{"formula": "ZrPtS₃Te", "sg": "P3m1, No. 156", "xc": "rVV10", "volume [Å³ per atom]": 23.4}
{"formula": "SrPtCuZn", "sg": "R3m", "xc": "HSE06", "volume [Å³ per atom]": 21.9}
{"formula": "La2Rh4NiPtB2", "sg": "I4/mmm", "xc": "HSE06", "lowest optical phonon at the zone centre (negative if imaginary) [cm⁻¹]": 62.21}
{"formula": "IrInS", "sg": "Pmn21", "xc": "mBJ", "remark": "doubtful", "mean electron mass [electron masses]": 1.71}